Relaxed structures from a DFT study of these cases:
- a 2-atom Sb cluster on monolayer 1T-SnS2
- a single Sb adatom on monolayer 1T-SnS2
- a 3-atom Sb cluster on monolayer 1T-SnS2
- a 4-atom Sb cluster on monolayer 1T-SnS2
- a 5-atom Sb cluster on monolayer 1T-SnS2
- a 6-atom Sb cluster on monolayer 1T-SnS2

They can include metastable forms and reference structures, such as a clean host or a free molecule. Learned potentials proposed many of the starting structures, and made any amorphous part.

A slab (S32SbSn16, net moment 1 μB), relaxed in r2SCAN+rVV10:
49
Lattice="14.6212 0 0 7.3106 12.6623 0 0 0 21.4" pbc="T T F"
S 7.309 2.155 1.944
S 3.646 2.104 2.005
S 10.979 2.106 2.007
S 14.62 2.105 2.014
S 5.484 5.284 2.004
S 9.141 5.284 2.005
S 12.799 5.28 2.016
S 16.447 5.281 2.016
S 7.311 8.441 2.011
S 10.928 8.414 1.977
S 14.624 8.434 2.012
S 18.312 8.414 1.977
S 9.135 11.614 2.013
S 12.779 11.628 1.98
S 16.467 11.626 1.98
S 20.11 11.615 2.013
Sn 7.311 0.075 3.346
Sn 12.713 9.456 3.41
Sn 16.528 9.456 3.411
Sn 3.652 0.004 3.472
Sn 10.969 0.002 3.474
Sn 14.621 0.004 3.483
Sn 5.476 3.174 3.465
Sn 9.143 3.174 3.466
Sn 12.796 3.165 3.482
Sn 16.447 3.166 3.481
Sn 3.66 6.313 3.482
Sn 7.31 6.331 3.476
Sn 10.963 6.314 3.482
Sn 14.622 6.33 3.488
Sn 5.492 9.501 3.483
Sn 9.126 9.502 3.481
S 1.833 1.05 4.949
S 5.512 1.044 4.917
S 9.106 1.044 4.919
S 12.786 1.051 4.949
S 7.309 4.225 4.935
S 5.481 7.379 4.942
S 9.138 7.381 4.941
S 12.781 7.368 4.944
S 16.461 7.372 4.942
S 10.951 10.564 4.945
S 14.623 10.564 4.869
S 18.283 10.562 4.949
S 3.664 4.219 4.952
S 10.959 4.218 4.951
S 14.619 4.224 4.952
S 7.31 10.556 4.955
Sb 14.691 11.183 7.16

A slab (S32SbSn16, net moment 1 μB), relaxed in r2SCAN+rVV10:
49
Lattice="14.6212 0 0 7.3106 12.6623 0 0 0 21.4" pbc="T T F"
S 9.181 5.249 1.949
S 3.661 2.104 2.012
S 7.303 2.108 2.008
S 10.973 2.108 2.005
S 14.622 2.113 2.01
S 5.5 5.255 1.983
S 12.803 5.274 2.006
S 16.408 5.257 1.976
S 7.332 8.444 1.982
S 14.623 8.445 2.015
S 10.967 8.453 2.009
S 18.265 8.456 2
S 9.148 11.605 2.012
S 12.788 11.608 2.013
S 16.45 11.606 2.015
S 20.098 11.653 1.972
Sn 7.383 6.289 3.355
Sn 18.203 6.288 3.407
Sn 20.105 9.584 3.4
Sn 0.008 0.005 3.481
Sn 7.309 -0.001 3.483
Sn 10.954 0.012 3.48
Sn 1.827 3.154 3.481
Sn 5.484 3.163 3.474
Sn 9.143 3.153 3.47
Sn 12.795 3.166 3.476
Sn 10.977 6.332 3.471
Sn 14.607 6.337 3.482
Sn 9.139 9.497 3.476
Sn 12.793 9.5 3.483
Sn 16.447 9.498 3.483
Sn 10.969 12.66 3.483
S 5.479 1.062 4.949
S 12.786 1.057 4.942
S 3.657 4.202 4.945
S 7.316 4.248 4.92
S 10.968 4.217 4.938
S 14.618 4.223 4.942
S 5.49 7.384 4.865
S 9.113 7.366 4.923
S 16.426 7.389 4.944
S 7.314 10.55 4.945
S 10.957 10.548 4.949
S 18.273 10.566 4.938
S 1.83 1.052 4.954
S 9.143 1.063 4.954
S 12.788 7.382 4.953
S 14.624 10.548 4.952
Sb 5.858 7.262 7.205

A slab (S32SbSn16, net moment 0.5 μB), relaxed in r2SCAN+rVV10:
49
Lattice="14.6212 0 0 7.3106 12.6623 0 0 0 21.4" pbc="T T F"
S 14.682 8.413 1.895
S 12.8 11.674 1.895
S 7.317 2.118 1.984
S 10.997 2.122 2.027
S 14.62 2.11 2.049
S 3.66 2.16 1.973
S 5.492 5.281 1.987
S 9.153 5.25 2.006
S 16.494 5.255 1.973
S 10.866 8.384 1.996
S 18.286 8.444 1.984
S 7.296 8.467 2.006
S 16.476 11.623 1.959
S 20.13 11.628 2.027
S 12.783 5.286 2.073
S 9.142 11.593 2.073
Sn 12.825 9.515 3.221
Sn 3.681 0.095 3.401
Sn 14.717 6.306 3.4
Sn 16.456 9.514 3.42
Sn 14.639 12.66 3.42
Sn 10.974 0.005 3.475
Sn 14.622 0.005 3.531
Sn 9.141 3.148 3.485
Sn 1.83 3.167 3.498
Sn 5.505 3.18 3.461
Sn 12.798 3.164 3.53
Sn 3.679 6.343 3.461
Sn 7.302 6.326 3.465
Sn 10.899 6.3 3.502
Sn 9.077 9.454 3.502
Sn 20.091 9.508 3.485
S 9.118 1.033 4.934
S 5.506 1.055 4.91
S 3.673 4.231 4.929
S 7.298 4.209 4.942
S 5.467 7.382 4.942
S 16.46 7.406 4.91
S 14.605 10.543 4.859
S 18.247 10.545 4.933
S 1.854 1.061 4.963
S 12.796 1.056 4.984
S 10.955 4.191 4.983
S 14.64 4.242 4.962
S 9.077 7.351 4.987
S 12.711 7.398 4.988
S 10.935 10.475 4.988
S 7.279 10.557 4.983
Sb 11.771 8.906 6.674

A slab (S32SbSn16, net moment 0.5 μB), relaxed in r2SCAN+rVV10:
49
Lattice="14.6212 0 0 7.3106 12.6623 0 0 0 21.4" pbc="T T F"
S 7.25 8.414 1.895
S 9.132 11.674 1.895
S 7.312 2.11 2.05
S 10.936 2.122 2.028
S 14.614 2.118 1.987
S 3.651 2.159 1.975
S 12.78 5.25 2.005
S 5.438 5.255 1.975
S 16.439 5.28 1.988
S 11.065 8.385 1.992
S 18.267 8.443 1.986
S 14.638 8.466 2.004
S 16.424 11.628 2.027
S 20.077 11.623 1.961
S 9.148 5.285 2.072
S 12.792 11.594 2.071
Sn 9.108 9.515 3.219
Sn 3.63 0.094 3.402
Sn 7.215 6.306 3.402
Sn 20.098 9.513 3.421
Sn 21.915 12.659 3.421
Sn 7.31 0.005 3.53
Sn 10.958 0.005 3.476
Sn 12.79 3.148 3.488
Sn 5.48 3.167 3.501
Sn 9.134 3.164 3.531
Sn 16.426 3.179 3.464
Sn 11.033 6.3 3.497
Sn 14.63 6.326 3.464
Sn 18.253 6.343 3.462
Sn 12.855 9.455 3.497
Sn 16.462 9.509 3.486
S 12.814 1.032 4.935
S 1.803 1.055 4.912
S 3.637 4.231 4.931
S 14.632 4.211 4.943
S 5.47 7.407 4.911
S 16.464 7.382 4.942
S 7.327 10.542 4.859
S 18.306 10.546 4.934
S 5.457 1.061 4.964
S 9.136 1.056 4.985
S 7.292 4.242 4.964
S 10.976 4.193 4.983
S 9.221 7.4 4.986
S 12.853 7.353 4.983
S 10.996 10.475 4.985
S 14.651 10.557 4.982
Sb 10.162 8.906 6.673

A slab (S32SbSn16), relaxed in PBEsol:
49
Lattice="14.5828 0 0 7.2914 12.629 0 0 0 21.3437" pbc="T T F"
S 3.655 2.172 1.915
S 16.469 5.236 1.915
S 14.614 8.386 1.874
S 12.747 11.62 1.874
S 7.307 2.112 1.967
S 10.959 2.109 2.023
S 14.576 2.101 2.024
S 9.14 5.242 2.009
S 5.509 5.285 1.964
S 10.871 8.381 2.004
S 18.242 8.429 1.967
S 7.287 8.451 2.009
S 16.426 11.589 1.957
S 20.066 11.594 2.023
S 12.758 5.278 2.06
S 9.127 11.566 2.06
Sn 12.784 9.485 3.205
Sn 3.662 0.129 3.345
Sn 14.703 6.264 3.345
Sn 5.498 3.183 3.434
Sn 3.683 6.327 3.434
Sn 16.407 9.481 3.418
Sn 14.591 12.626 3.418
Sn 10.938 0.001 3.485
Sn 14.577 0.01 3.526
Sn 9.118 3.136 3.491
Sn 12.766 3.148 3.526
Sn 1.83 3.161 3.46
Sn 7.295 6.317 3.484
Sn 10.874 6.273 3.521
Sn 9.046 9.438 3.521
Sn 20.035 9.486 3.491
S 5.459 1.045 4.887
S 9.081 1.02 4.949
S 1.871 1.068 4.94
S 3.664 4.22 4.905
S 14.62 4.244 4.94
S 16.394 7.362 4.887
S 14.495 10.474 4.856
S 18.183 10.512 4.949
S 12.76 1.052 4.997
S 7.279 4.192 4.952
S 10.93 4.163 5
S 9.071 7.342 5.028
S 5.447 7.365 4.952
S 12.703 7.383 4.969
S 7.248 10.542 5
S 10.923 10.467 4.969
Sb 11.714 8.868 6.623

A slab (S32SbSn16), relaxed in rev-vdW-DF2:
49
Lattice="14.7316 0 0 7.3658 12.7579 0 0 0 21.5616" pbc="T T F"
S 14.792 8.478 1.893
S 12.897 11.76 1.893
S 7.376 2.133 1.994
S 11.075 2.134 2.041
S 3.691 2.189 1.958
S 5.547 5.329 1.994
S 9.226 5.291 2.022
S 16.631 5.291 1.958
S 10.948 8.447 2.01
S 7.354 8.534 2.022
S 18.426 8.511 1.994
S 16.597 11.709 1.975
S 20.276 11.714 2.041
S 14.727 2.124 2.051
S 12.879 5.325 2.077
S 9.209 11.68 2.077
Sn 12.919 9.585 3.236
Sn 3.707 0.116 3.392
Sn 14.844 6.342 3.392
Sn 11.053 0.003 3.512
Sn 1.845 3.192 3.512
Sn 5.552 3.209 3.482
Sn 9.211 3.169 3.521
Sn 10.981 6.342 3.538
Sn 3.714 6.393 3.482
Sn 7.362 6.377 3.506
Sn 9.142 9.529 3.538
Sn 16.577 9.582 3.452
Sn 20.24 9.582 3.521
Sn 14.745 12.754 3.452
Sn 14.729 0.007 3.558
Sn 12.895 3.184 3.558
S 5.535 1.063 4.946
S 16.578 7.452 4.946
S 14.695 10.61 4.912
S 9.18 1.036 4.989
S 1.877 1.072 4.995
S 12.894 1.065 5.036
S 7.353 4.238 4.996
S 11.041 4.215 5.037
S 3.701 4.263 4.964
S 14.757 4.28 4.995
S 5.505 7.439 4.996
S 12.815 7.443 5.038
S 7.329 10.644 5.037
S 11.012 10.566 5.038
S 18.377 10.621 4.989
S 9.153 7.411 5.056
Sb 11.831 8.957 6.701

A slab (S32Sb2Sn16), relaxed in r2SCAN+rVV10:
50
Lattice="14.6212 0 0 7.3106 12.6623 0 0 0 21.4" pbc="T T F"
S 3.653 2.114 2.001
S 7.315 2.109 2.006
S 10.967 2.112 2.008
S 14.621 2.12 2
S 5.495 5.277 1.988
S 9.144 5.275 2.006
S 12.794 5.277 2.01
S 16.443 5.272 2.001
S 7.314 8.441 1.995
S 10.971 8.439 2.003
S 14.622 8.442 2.004
S 18.276 8.448 1.993
S 9.143 11.6 1.986
S 12.798 11.608 2.003
S 16.448 11.611 2.007
S 20.101 11.61 1.996
Sn 3.658 6.334 3.447
Sn 7.311 12.66 3.449
Sn 7.309 0.001 3.476
Sn 10.965 0.001 3.472
Sn 1.826 3.165 3.472
Sn 5.484 3.168 3.46
Sn 9.139 3.166 3.474
Sn 12.794 3.165 3.475
Sn 7.311 6.331 3.463
Sn 10.966 6.331 3.474
Sn 14.622 6.332 3.472
Sn 5.485 9.496 3.46
Sn 9.139 9.496 3.46
Sn 12.793 9.496 3.47
Sn 16.448 9.497 3.468
Sn 10.963 12.659 3.458
S 1.817 1.041 4.923
S 5.471 1.058 4.934
S 9.136 1.055 4.94
S 12.797 1.051 4.932
S 3.663 4.234 4.923
S 7.305 4.221 4.934
S 10.965 4.22 4.941
S 14.622 4.219 4.943
S 5.48 7.386 4.923
S 9.134 7.387 4.931
S 12.793 7.387 4.938
S 16.452 7.384 4.928
S 14.618 10.55 4.937
S 18.277 10.549 4.93
S 7.309 10.552 4.923
S 10.961 10.552 4.929
Sb 15.871 2.666 8.417
Sb 3.728 2.861 8.351

A slab (S32Sb2Sn16), relaxed in r2SCAN+rVV10:
50
Lattice="14.6212 0 0 7.3106 12.6623 0 0 0 21.4" pbc="T T F"
S 18.254 8.515 1.948
S 3.665 2.102 2.038
S 7.338 2.077 1.997
S 10.965 2.118 2.011
S 14.596 2.096 1.981
S 5.479 5.246 1.962
S 9.186 5.249 1.977
S 12.797 5.279 2.007
S 16.441 5.256 1.976
S 10.957 8.442 2.013
S 7.283 8.466 2.004
S 14.602 8.477 1.991
S 9.137 11.602 2.03
S 12.788 11.605 2.029
S 16.435 11.613 2.007
S 20.103 11.651 1.972
Sn 18.249 6.375 3.326
Sn 5.551 3.132 3.442
Sn 16.383 3.122 3.427
Sn 7.375 6.273 3.404
Sn 20.086 9.579 3.404
Sn 10.957 0.013 3.476
Sn 9.151 3.146 3.497
Sn 12.788 3.175 3.482
Sn 10.975 6.337 3.483
Sn 14.618 6.351 3.461
Sn 9.128 9.485 3.488
Sn 12.783 9.498 3.483
Sn 16.426 9.511 3.467
Sn 14.625 12.647 3.498
Sn 7.312 12.66 3.485
Sn 10.973 12.653 3.506
S 12.8 1.062 4.941
S 3.682 4.212 4.908
S 14.624 4.22 4.932
S 5.463 7.398 4.899
S 9.15 7.379 4.946
S 12.794 7.392 4.949
S 16.449 7.391 4.926
S 7.279 10.547 4.941
S 18.282 10.553 4.929
S 9.15 1.04 4.964
S 1.818 1.052 4.957
S 5.5 1.05 4.965
S 7.343 4.203 4.963
S 10.977 4.224 4.953
S 10.957 10.542 4.962
S 14.622 10.544 4.961
Sb 4.357 4.618 7.249
Sb 4.503 7.336 7.164

A slab (S32Sb2Sn16), relaxed in r2SCAN+rVV10:
50
Lattice="14.6212 0 0 7.3106 12.6623 0 0 0 21.4" pbc="T T F"
S 3.653 2.109 1.995
S 7.313 2.106 1.993
S 10.964 2.106 1.996
S 14.623 2.109 1.997
S 5.482 5.282 1.996
S 9.139 5.279 2.005
S 12.793 5.281 1.998
S 16.449 5.277 2
S 7.308 8.441 2.002
S 10.968 8.44 2.001
S 14.623 8.443 2.002
S 18.278 8.443 2.005
S 9.137 11.608 1.999
S 12.794 11.606 1.999
S 16.45 11.607 2.003
S 20.104 11.606 2.003
Sn -0.001 -0.001 3.468
Sn 3.656 -0.001 3.465
Sn 7.31 0 3.466
Sn 10.966 0 3.469
Sn 1.827 3.167 3.466
Sn 5.481 3.165 3.454
Sn 9.137 3.163 3.462
Sn 12.796 3.164 3.458
Sn 3.655 6.331 3.467
Sn 7.308 6.331 3.468
Sn 10.968 6.333 3.471
Sn 14.621 6.331 3.467
Sn 5.483 9.497 3.471
Sn 9.139 9.499 3.463
Sn 12.794 9.497 3.467
Sn 16.449 9.497 3.47
S 1.828 1.056 4.931
S 5.482 1.057 4.928
S 9.137 1.059 4.934
S 12.794 1.057 4.932
S 3.656 4.219 4.929
S 7.302 4.213 4.926
S 10.969 4.214 4.931
S 14.62 4.22 4.931
S 5.484 7.384 4.937
S 9.137 7.392 4.936
S 12.795 7.387 4.934
S 16.449 7.385 4.934
S 7.312 10.553 4.935
S 10.966 10.553 4.932
S 14.62 10.553 4.934
S 18.276 10.553 4.937
Sb 9.323 5.269 8.101
Sb 11.021 5.526 9.893

A slab (S32Sb2Sn16), relaxed in r2SCAN+rVV10:
50
Lattice="14.6212 0 0 7.3106 12.6623 0 0 0 21.4" pbc="T T F"
S 3.656 2.11 2.002
S 7.308 2.112 2
S 10.964 2.109 1.998
S 14.625 2.115 1.993
S 5.483 5.276 2.002
S 9.137 5.277 2
S 12.794 5.28 1.998
S 16.448 5.276 2.002
S 7.312 8.44 2
S 10.966 8.443 2.003
S 14.619 8.441 2.002
S 18.275 8.438 1.998
S 9.142 11.605 1.998
S 12.793 11.607 2.003
S 16.448 11.608 2.001
S 20.1 11.605 1.994
Sn 0.002 -0.001 3.454
Sn 3.655 0.001 3.469
Sn 7.309 0 3.467
Sn 10.966 -0.001 3.466
Sn 1.827 3.165 3.467
Sn 5.483 3.166 3.469
Sn 9.138 3.167 3.464
Sn 12.794 3.168 3.459
Sn 3.655 6.331 3.468
Sn 7.31 6.331 3.468
Sn 10.965 6.332 3.467
Sn 14.621 6.331 3.47
Sn 5.483 9.496 3.461
Sn 9.138 9.496 3.469
Sn 12.794 9.497 3.471
Sn 16.449 9.495 3.464
S 1.824 1.054 4.931
S 5.483 1.055 4.935
S 9.137 1.058 4.934
S 12.801 1.056 4.925
S 3.654 4.221 4.934
S 7.312 4.221 4.934
S 10.967 4.22 4.93
S 14.618 4.219 4.933
S 5.483 7.388 4.933
S 9.138 7.386 4.934
S 12.793 7.386 4.935
S 16.449 7.387 4.934
S 18.278 10.548 4.931
S 7.308 10.555 4.929
S 10.965 10.553 4.935
S 14.623 10.552 4.934
Sb 11.182 0.26 8.138
Sb 12.268 1.787 9.765

A slab (S32Sb2Sn16), relaxed in PBEsol:
50
Lattice="14.5828 0 0 7.2914 12.629 0 0 0 21.3437" pbc="T T F"
S 5.474 5.197 1.917
S 16.388 5.208 1.912
S 18.233 8.532 1.936
S 3.648 2.116 2.046
S 7.324 2.071 1.957
S 10.94 2.114 1.97
S 14.553 2.077 1.961
S 9.14 5.242 1.962
S 12.717 5.241 1.956
S 10.937 8.427 2.01
S 7.278 8.488 1.994
S 14.597 8.476 1.989
S 9.123 11.569 2.025
S 12.756 11.566 2.023
S 16.399 11.59 1.975
S 20.065 11.591 1.98
Sn 18.226 6.337 3.235
Sn 5.563 3.108 3.424
Sn 16.316 3.114 3.424
Sn 7.334 6.28 3.4
Sn 14.528 6.277 3.38
Sn 16.41 9.53 3.447
Sn 10.941 0.02 3.454
Sn 9.13 3.147 3.46
Sn 12.746 3.148 3.464
Sn 10.931 6.327 3.476
Sn 9.113 9.469 3.499
Sn 12.762 9.468 3.499
Sn 20.052 9.526 3.455
Sn 7.29 12.617 3.485
Sn 10.939 12.62 3.511
Sn 14.589 12.617 3.481
S 9.126 1.058 4.942
S 12.753 1.061 4.945
S 3.64 4.185 4.885
S 7.317 4.171 4.939
S 10.935 4.209 4.936
S 14.557 4.187 4.932
S 18.231 10.546 4.948
S 1.8 1.063 4.963
S 5.494 1.058 4.962
S 5.438 7.389 4.979
S 9.124 7.365 4.956
S 12.752 7.359 4.95
S 16.429 7.404 4.969
S 7.273 10.526 4.971
S 10.938 10.513 4.982
S 14.604 10.525 4.965
Sb 18.212 7.545 6.771
Sb 3.552 4.803 7.219

A slab (S32Sb2Sn16, net moment 0.3 μB), relaxed in rev-vdW-DF2:
50
Lattice="14.7316 0 0 7.3658 12.7579 0 0 0 21.5616" pbc="T T F"
S 3.693 2.124 2.046
S 7.393 2.093 2.001
S 11.046 2.134 2.012
S 14.697 2.109 1.978
S 5.526 5.29 1.972
S 9.261 5.287 1.981
S 12.894 5.319 2.013
S 16.566 5.298 1.98
S 7.339 8.525 2.016
S 11.039 8.507 2.028
S 14.712 8.542 2.005
S 18.389 8.579 1.951
S 9.205 11.69 2.036
S 12.883 11.693 2.041
S 16.557 11.699 2.015
S 20.253 11.742 1.972
Sn 18.386 6.426 3.344
Sn 16.492 3.138 3.439
Sn 7.445 6.314 3.427
Sn 20.235 9.66 3.421
Sn 11.037 0.015 3.499
Sn 5.601 3.152 3.466
Sn 9.224 3.167 3.521
Sn 12.879 3.197 3.504
Sn 11.062 6.384 3.512
Sn 14.726 6.398 3.488
Sn 9.197 9.56 3.521
Sn 12.879 9.57 3.519
Sn 16.55 9.585 3.497
Sn 11.054 12.749 3.535
Sn 14.735 12.741 3.527
Sn 7.365 12.754 3.508
S 5.504 7.461 4.947
S 9.219 1.047 5.01
S 1.828 1.062 4.999
S 5.541 1.058 5.012
S 12.894 1.069 4.983
S 3.721 4.244 4.952
S 7.401 4.237 5.01
S 14.735 4.249 4.973
S 11.061 4.254 4.999
S 9.216 7.432 4.996
S 12.892 7.443 5.001
S 16.578 7.444 4.98
S 7.329 10.627 4.985
S 11.036 10.623 5.016
S 14.736 10.623 5.014
S 18.419 10.633 4.973
Sb 4.478 7.417 7.194
Sb 4.356 4.667 7.305

A slab (S32Sb2Sn16), relaxed in PBEsol:
50
Lattice="14.5828 0 0 7.2914 12.629 0 0 0 21.3437" pbc="T T F"
S 3.646 2.104 1.976
S 7.299 2.105 1.981
S 10.919 2.1 1.976
S 14.583 2.107 1.969
S 5.472 5.267 1.98
S 9.126 5.268 2.018
S 12.749 5.282 1.995
S 16.403 5.266 1.979
S 7.277 8.405 1.973
S 10.951 8.397 1.994
S 14.584 8.42 1.989
S 18.225 8.419 1.981
S 9.116 11.582 1.965
S 12.762 11.572 1.979
S 16.404 11.574 1.982
S 20.048 11.576 1.97
Sn 14.579 -0.001 3.444
Sn 5.467 3.155 3.448
Sn 12.766 3.151 3.44
Sn 9.112 9.486 3.427
Sn 20.05 9.472 3.449
Sn 3.649 -0.001 3.452
Sn 7.291 -0.001 3.455
Sn 10.937 -0.001 3.451
Sn 9.111 3.15 3.468
Sn 1.824 3.16 3.451
Sn 3.645 6.315 3.454
Sn 7.283 6.313 3.465
Sn 10.949 6.319 3.497
Sn 14.585 6.315 3.463
Sn 12.762 9.473 3.465
Sn 16.406 9.472 3.459
S 9.114 1.046 4.935
S 12.762 1.045 4.921
S 1.82 1.051 4.917
S 5.467 1.05 4.926
S 3.643 4.209 4.926
S 7.277 4.201 4.939
S 14.588 4.206 4.927
S 5.464 7.37 4.932
S 16.41 7.366 4.933
S 7.289 10.529 4.917
S 10.934 10.529 4.924
S 14.584 10.528 4.934
S 18.232 10.525 4.928
S 10.95 4.187 4.962
S 9.102 7.394 4.959
S 12.776 7.375 4.955
Sb 9.597 5.618 7.485
Sb 11.427 6.549 8.918

A slab (S32Sb2Sn16), relaxed in rev-vdW-DF2:
50
Lattice="14.7316 0 0 7.3658 12.7579 0 0 0 21.5616" pbc="T T F"
S 3.679 2.126 2.003
S 7.369 2.121 1.999
S 11.042 2.12 2
S 14.736 2.124 2.002
S 5.525 5.325 2.006
S 9.207 5.32 2.017
S 12.888 5.325 2.002
S 16.574 5.317 2.006
S 7.361 8.501 2.012
S 11.051 8.502 2.008
S 14.735 8.507 2.009
S 18.416 8.507 2.014
S 9.207 11.695 2.007
S 12.89 11.694 2.005
S 16.574 11.694 2.011
S 20.256 11.693 2.01
Sn -0.001 0 3.494
Sn 3.684 0 3.491
Sn 7.366 0 3.492
Sn 11.049 0.001 3.495
Sn 5.522 3.189 3.479
Sn 9.205 3.185 3.486
Sn 12.893 3.188 3.476
Sn 16.572 3.191 3.492
Sn 3.683 6.379 3.495
Sn 7.363 6.379 3.501
Sn 11.052 6.381 3.499
Sn 14.732 6.379 3.49
Sn 5.525 9.569 3.499
Sn 9.208 9.571 3.49
Sn 12.891 9.57 3.491
Sn 16.573 9.569 3.498
S 1.842 1.064 4.975
S 5.524 1.064 4.973
S 9.206 1.067 4.979
S 12.891 1.066 4.975
S 7.356 4.242 4.974
S 11.054 4.243 4.973
S 3.683 4.251 4.974
S 14.729 4.253 4.973
S 5.524 7.441 4.986
S 9.209 7.45 4.986
S 12.894 7.444 4.978
S 16.572 7.44 4.98
S 7.366 10.634 4.98
S 11.051 10.633 4.976
S 14.73 10.634 4.979
S 18.415 10.634 4.983
Sb 9.367 5.346 8.067
Sb 11.035 5.593 9.921

A slab (S32Sb3Sn16), relaxed in r2SCAN+rVV10:
51
Lattice="14.6212 0 0 7.3106 12.6623 0 0 0 21.4" pbc="T T F"
S 3.649 2.108 2.008
S 7.317 2.108 2.009
S 10.975 2.106 1.998
S 14.61 2.107 1.997
S 9.174 5.25 1.966
S 5.482 5.274 1.987
S 12.792 5.27 2.004
S 16.409 5.253 1.964
S 7.304 8.447 1.994
S 10.963 8.444 2.012
S 14.617 8.445 2.012
S 18.276 8.452 1.991
S 9.137 11.605 2.016
S 12.79 11.607 2.023
S 16.447 11.608 2.016
S 20.101 11.644 1.975
Sn 5.484 3.148 3.449
Sn 7.38 6.304 3.382
Sn 18.207 6.308 3.378
Sn 20.103 9.568 3.408
Sn 0.004 0.009 3.479
Sn 10.962 0.009 3.48
Sn 9.166 3.145 3.462
Sn 16.423 3.147 3.46
Sn 12.794 3.166 3.479
Sn 10.981 6.332 3.474
Sn 14.606 6.334 3.474
Sn 9.143 9.501 3.479
Sn 12.791 9.499 3.488
Sn 16.441 9.503 3.476
Sn 10.966 12.659 3.492
Sn 14.621 12.658 3.492
S 12.795 1.058 4.949
S 3.656 4.239 4.925
S 7.317 4.237 4.926
S 10.965 4.219 4.946
S 14.628 4.223 4.945
S 5.485 7.381 4.865
S 9.124 7.373 4.932
S 16.466 7.378 4.929
S 7.295 10.541 4.94
S 18.294 10.542 4.937
S 1.829 1.063 4.956
S 5.485 1.076 4.958
S 9.144 1.062 4.957
S 12.796 7.386 4.957
S 10.962 10.549 4.962
S 14.627 10.548 4.96
Sb 5.48 7.502 7.443
Sb 4.143 5.116 7.991
Sb 6.816 5.116 7.989

A slab (S32Sb3Sn16), relaxed in r2SCAN+rVV10:
51
Lattice="14.6212 0 0 7.3106 12.6623 0 0 0 21.4" pbc="T T F"
S 3.652 2.102 1.994
S 7.345 2.084 1.974
S 10.955 2.103 1.996
S 14.606 2.086 1.974
S 5.473 5.275 2.005
S 9.138 5.276 2.013
S 12.775 5.282 1.995
S 16.453 5.279 1.993
S 7.304 8.433 2.02
S 10.967 8.431 2.025
S 14.605 8.432 2.002
S 18.283 8.466 1.968
S 9.133 11.609 2.011
S 12.798 11.608 2.009
S 16.447 11.635 1.985
S 20.103 11.609 2.001
Sn 5.545 3.12 3.412
Sn 16.407 3.135 3.408
Sn 18.283 6.399 3.392
Sn 16.439 9.539 3.443
Sn 10.969 0.005 3.473
Sn 9.15 3.166 3.478
Sn 12.779 3.163 3.457
Sn 7.319 6.329 3.486
Sn 10.961 6.331 3.488
Sn 14.599 6.328 3.452
Sn 9.138 9.493 3.492
Sn 12.791 9.497 3.487
Sn 20.109 9.511 3.482
Sn 7.303 12.651 3.471
Sn 10.967 12.651 3.471
Sn 14.629 12.654 3.472
S 9.137 1.05 4.941
S 1.827 1.065 4.931
S 5.49 1.054 4.934
S 12.801 1.055 4.938
S 3.658 4.234 4.886
S 7.308 4.219 4.942
S 14.63 4.225 4.92
S 5.458 7.373 4.944
S 16.468 7.378 4.918
S 18.275 10.561 4.941
S 10.971 4.225 4.951
S 9.135 7.375 4.968
S 12.805 7.375 4.955
S 7.308 10.562 4.959
S 10.974 10.562 4.96
S 14.626 10.561 4.951
Sb 3.242 3.953 7.462
Sb 16.382 6.282 7.84
Sb 4.392 6.307 8.371

A slab (S32Sb3Sn16), relaxed in r2SCAN+rVV10:
51
Lattice="14.6212 0 0 7.3106 12.6623 0 0 0 21.4" pbc="T T F"
S 3.648 2.117 2.027
S 7.312 2.112 2.024
S 10.961 2.117 2.005
S 14.629 2.142 1.983
S 5.471 5.281 2.015
S 9.161 5.256 1.985
S 12.8 5.275 1.994
S 16.436 5.26 1.995
S 7.306 8.445 1.974
S 11.009 8.426 1.97
S 14.617 8.443 2.006
S 18.256 8.42 1.974
S 9.127 11.616 2.004
S 12.795 11.606 2.021
S 16.438 11.612 2.008
S 20.113 11.622 1.977
Sn 14.619 0.064 3.424
Sn 7.345 6.304 3.423
Sn 18.232 6.305 3.45
Sn 9.198 9.47 3.393
Sn 20.058 9.505 3.365
Sn 3.66 0.003 3.495
Sn 7.308 0.003 3.493
Sn 10.954 0.008 3.469
Sn 5.484 3.161 3.5
Sn 9.14 3.157 3.484
Sn 12.789 3.174 3.475
Sn 16.448 3.168 3.489
Sn 10.989 6.316 3.459
Sn 14.615 6.332 3.48
Sn 12.807 9.5 3.481
Sn 16.434 9.502 3.473
S 12.805 1.044 4.937
S 10.959 4.224 4.948
S 5.492 7.42 4.91
S 9.146 7.391 4.919
S 12.784 7.39 4.947
S 16.461 7.386 4.946
S 7.296 10.53 4.88
S 10.954 10.53 4.94
S 18.3 10.537 4.921
S 1.802 1.05 4.952
S 5.482 1.053 4.974
S 9.139 1.058 4.96
S 3.645 4.234 4.96
S 7.322 4.235 4.95
S 14.623 4.216 4.95
S 14.617 10.55 4.96
Sb 6.983 10.442 7.545
Sb 5.614 8.012 7.697
Sb 8.275 8.103 8.17

A slab (S32Sb3Sn16), relaxed in r2SCAN+rVV10:
51
Lattice="14.6212 0 0 7.3106 12.6623 0 0 0 21.4" pbc="T T F"
S 3.652 2.117 2.023
S 7.324 2.116 2.026
S 10.956 2.139 1.989
S 14.628 2.118 2.004
S 16.421 5.249 1.979
S 5.493 5.287 2.011
S 9.158 5.254 1.99
S 12.787 5.274 1.992
S 7.324 8.428 1.976
S 10.977 8.441 2.004
S 14.581 8.429 1.977
S 18.285 8.445 1.976
S 9.149 11.615 2.002
S 12.799 11.602 2.022
S 16.462 11.613 2.011
S 20.101 11.626 1.976
Sn 10.97 0.06 3.438
Sn 7.362 6.305 3.441
Sn 18.229 6.299 3.411
Sn 5.524 9.518 3.366
Sn 16.394 9.47 3.407
Sn 0.015 0.011 3.467
Sn 3.661 0.003 3.49
Sn 7.307 0.001 3.497
Sn 1.824 3.155 3.482
Sn 5.482 3.162 3.497
Sn 9.139 3.167 3.489
Sn 12.797 3.173 3.477
Sn 10.973 6.331 3.477
Sn 14.595 6.316 3.462
Sn 9.155 9.504 3.467
Sn 12.781 9.499 3.482
S 12.79 1.044 4.942
S 3.636 4.238 4.946
S 10.958 4.218 4.95
S 14.628 4.219 4.947
S 5.464 7.422 4.9
S 9.128 7.386 4.942
S 12.794 7.393 4.946
S 16.444 7.382 4.921
S 7.288 10.541 4.917
S 14.625 10.529 4.945
S 18.299 10.52 4.898
S 1.825 1.061 4.958
S 5.485 1.054 4.976
S 9.156 1.056 4.955
S 7.322 4.236 4.956
S 10.971 10.547 4.958
Sb 5.496 7.91 7.617
Sb 18.735 10.345 7.591
Sb 17.465 8.014 8.222
